Computed values

| Formula | Case | Method | Remark | Result |
|---|---|---|---|---|
| the gas-phase reaction SiH3(NHEt) → SiH2 + EtNH2 | - | PBE0-D3(BJ) | not checked against measurements; the saddle lies below the separated products | enthalpy of activation, ΔH‡, at T = 298 K for one step 272.0 kJ/mol; entropy of activation at 298 K and 1 bar (one step) -6 J/(mol K) |
| gas-phase reaction MoH2Cp2 + cyclo[OSiH2OSiH2OSiH2] → MoH(OSiH2OSiH2OSiH3)Cp2 | second reactant: a molecular model of a siloxane ring of three Si; surface modeled: silica | ωB97M-V//ωB97X-D3(BJ) | not checked against measurements; part of the path wasn't followed, so the barrier may be higher | enthalpy of the singlet transition state relative to the separated reactants at 298 K 199.3 kJ/mol |
| vapor-phase ligand metathesis of MoCl4 with Zn(C2H5)2 giving Mo(C2H5)Cl3 and Zn(C2H5)Cl | - | r2SCAN-D4//ωB97X-D3(BJ) | not checked against measurements; a lower saddle may exist | TS enthalpy relative to isolated reactants (triplet surface, T = 298 K) -11.4 kJ/mol |
| gas-phase reaction Al(CH3)3 + HCOOH → Al(HCOO)(CH3)2 + CH4 | - | CCSD(T)//ωB97X-D3(BJ) | the same calculation in ωB97M-V missed its lab check on activation energies | enthalpy of the singlet transition state relative to the separated reactants at 298 K -73.7 kJ/mol |
| gas-phase reaction Te(tBu)2 + H2O → Te(tBu)(OH) + isobutane | - | PBE0-D3(BJ) | not checked against measurements; the barrier from the reactants' complex may be much higher | enthalpy of activation, ΔH‡, at T = 298 K for a single step, with separated reactants as the zero of enthalpy 221.7 kJ/mol; entropy of activation at 298 K and 1 bar (elementary step, from separated reactants) -136 J/(mol K) |
| gas-phase reaction Al(CH3CH(CH2)CH3)2(MeCp) → AlH(CH3CH(CH2)CH3)(MeCp) + CH3C(CH2)CH3 | - | optB88-vdW//PBE0-D3(BJ) | the same calculation in ωB97M-V missed its lab check on main-group barriers | ΔH‡ at 298 K for one step 107.4 kJ/mol |
| the gas-phase oxidative addition IrCp + H2 → IrH2Cp | - | ωB97M-V//ωB97X-D3(BJ) | this method missed its lab check on activation energies; a lower saddle may exist; strong spin-orbit coupling is left out | TS enthalpy relative to isolated reactants (triplet surface, T = 298 K) -1.5 kJ/mol |
| reaction of ScCl3 with Si2H6 to form Sc(SiH3)Cl2 and SiH3Cl in the gas phase | - | CCSD(T)//ωB97X-D3(BJ) | not checked against measurements; the saddle lies below the separated products; its basis overbinds saddles with such heavy atoms, so the barrier is probably too low | enthalpy of the singlet transition state relative to the separated reactants at 298 K 96.4 kJ/mol |